Calculated properties

Task: estimate the DFT-PBEsol result for polar o-ZrO2 co-doped on the cation sublattice with Ca (6.25%) and Nb (12.5%) (cell relaxed to zero stress, single Zr26Nb4Ca2O64 SQS, all units switched together through Pbcm, oxygen penetrating the cation planes) (remark: the same calculation in r2SCAN+rVV10 missed its lab check; real films switch at far lower fields).
Answer: Ec,int from the path's maximum slope, forward direction 14.4 MV/cm and intrinsic coercive field for backward switching, from the steepest slope of the energy path 17.8 MV/cm

Task: estimate the DFT-r2SCAN result for AlN (wurtzite, overall cation-site occupancy: Mg 25%, Hf 25%, dopants in full columns along c) (zero stress, Al24Mg12Hf12N48 supercell, homogeneous polarization switching via the layered hexagonal phase) (remark: the same calculation in r2SCAN+rVV10 missed its lab check; real films switch at far lower fields).
Answer: Ec,int from the path's maximum slope, forward direction 10.6 MV/cm and intrinsic coercive field for backward switching, from the steepest slope of the energy path 10.6 MV/cm

Q: What does DFT-r2SCAN give for wurtzite Al0.67Sc0.33N co-doped with 2.08% C and 2.08% O on the anion sublattice (zero pressure, single Al32Sc16CN46O SQS realization, uniform (no nucleation or domain walls) switching through the layered hexagonal structure) (remark: the same calculation in r2SCAN+rVV10 missed its lab check; real films switch at far lower fields)?
A: The Ec,int from the path's maximum slope, forward direction is 13.6 MV/cm and the intrinsic coercive field for backward switching, from the steepest slope of the energy path is 12.1 MV/cm.

Q: What does DFT (LDA) give for ferroelectric orthorhombic ZrO2 (space group Pca21) with 1.56% of the anion sites occupied by Se (Pbcm-mediated uniform switching, O displaced through the metal planes, Zr32O63Se supercell, no external stress) (remark: the same calculation in r2SCAN+rVV10 missed its lab check; real films switch at far lower fields)?
A: The Ec,int from the path's maximum slope, forward direction is 12.7 MV/cm and the intrinsic coercive field for backward switching, from the steepest slope of the energy path is 12.7 MV/cm.